Computed values

We ran DFT-HSE06 on a neutral vacancy on the In sublattice in Sc3Ir2In3 (P-62m) (24-atom supercell) and found that its DOS within ~0.4 eV of E_F is 0.494 states/eV per atom.
We ran SG4 on WMoSTe3 (Pm) and found that its DOS within ~0.4 eV of E_F is 0.330 states/eV per atom.
We ran DFT-PBEsol on As substituting for P in Nb5Si2P (Fmmm) (1 in 4) and found that its DOS within ~0.4 eV of E_F is 0.518 states/eV per atom.
When a substitutional B impurity at the N site (site 2 of 2) in Ti4AuN3 (P6_3/mmc) (dopant: B, 16.7%) is calculated with DFT-HSE06, the DOS within ~0.4 eV of E_F is 0.340 states/eV per atom.
We ran DFT-PBEsol on a substitutional Ag impurity at the Zn site in CeZn2Al2 (I4/mmm) (1 out of 10) and found that its DOS within ~0.4 eV of E_F is 2.140 states/eV per atom and its largest on-site spin moment is 0.583 μ_B.
When BaPdSn (P213) is calculated with BEEF-vdW, the DOS within ~0.4 eV of E_F is 0.384 states/eV per atom.
When a neutral Bi-on-Se antisite defect in Bi3Se3O (P6_3/m) (28-atom supercell) is calculated with r²SCAN+SOC (remark: doubtful), the DOS within ~0.4 eV of E_F is 0.298 states/eV per atom.
When YGeBi (Cmcm) is calculated with DFT (LDA) (remark: doubtful), the DOS within ~0.4 eV of E_F is 0.370 states/eV per atom.
We ran DFT-HSE06 on a substitutional Sb impurity at the Bi site in CaCuBi (P6_3mc) (1 out of 8) and found that its DOS within ~0.4 eV of E_F is 0.033 states/eV per atom.
We ran r²SCAN+SOC on TiGa (P-1) and found that its DOS within ~0.4 eV of E_F is 0.724 states/eV per atom.
When YSc2Pd4Zn (R-3m) is calculated with BEEF-vdW, the DOS within ~0.4 eV of E_F is 0.647 states/eV per atom.
When Cl substituting for Se in UOSe (P4/nmm) (12.5% Cl) is calculated with DFT-PBEsol (remark: doubtful), the DOS within ~0.4 eV of E_F is 1.751 states/eV per atom and the spin polarisation near the Fermi level is 93.35 %.